Simulation summary

SnAl<sub>2</sub>MgO<sub>6</sub> [P-3m1, no. 164] / rev-vdW-DF2 / volume per atom 11.3 Å3/atom